Calculated properties

Task: estimate the DFT-r2SCAN result for Hf3Ru2Fe (space group P4/mmm) (at a pressure of 12 GPa).
Answer: computed electronic band gap 0.0 eV